Simulation summary

[LDA] ZrCo₂Zn (P4/mmm), neutral Zr on the Zn site, 32-atom host supercell: N(E) within ~0.4 eV of E_F = 0.424 states/eV per atom
[HSE06] Pd (R-3m), (0001) surface, 13.6 Å film: calculated energy gap = 0.00 eV; vs lab value: bulk Pd (phase not stated): band gap = 0 eV (a metal, no gap)
[HISS] Hf₂Ti₆C₅ (Cm), neutral Ti vacancy defect (site 3 of 4), 26-atom host supercell: N(E) within ~0.4 eV of E_F = 0.363 states/eV per atom
[rMS-RPBEl] SrAu2Sn2 (P4/nmm), (100) surface, 7.0 Å film (remark: doubtful): N(E) within ~0.2 eV of E_F = 0.503 states/eV per atom
[r2SCAN] V₅Au (Cmmm): cell parameter a = 4.411 Å, unit-cell edge length b = 12.26 Å, unit-cell edge length c = 3.067 Å
[PET-OMAD-S (machine-learned potential)] Sc2HfGa5 (I4mm), neutral Sc vacancy, 64-atom cell, from the pure elements: defect formation enthalpy ΔH_f = 2.38 eV
[r2SCAN] VMnFeGa (F-43m), (110) face, 8.0 Å thick film (remark: doubtful): N(E) within ~0.2 eV of E_F = 0.617 states/eV per atom, spin polarisation in the vicinity of the Fermi level = -10.85 %, max. atomic spin moment m_s = 3.951 Bohr magnetons
[PBEsol+DMFT] cubic perovskite BaMoO3 (Pm-3m), Ge substituting for Mo, 25% Ge: maximum long-time d-shell magnetic moment in the paramagnetic phase = 0.807 Bohr magnetons, largest equal-time local magnetic moment of any d shell = 1.865 Bohr magnetons
[PBEsol] FeCoPt (I4mm), (110) face, 9.5 Å thick film: electron work function = 5.03 eV
[PBEsol] TlMnVCl₆ (P312), (11-20) face, 9.5 Å thick film: max. atomic spin moment m_s = 4.393 Bohr magnetons
[PBEsol] Ag₂VPO₆ (C2/m) (remark: doubtful): m_h* (harmonic average over directions) = 2.832 mₑ
[HSE06] Cu₂InSn (Pmmn): N(E) within ~0.2 eV of E_F = 0.288 states/eV per atom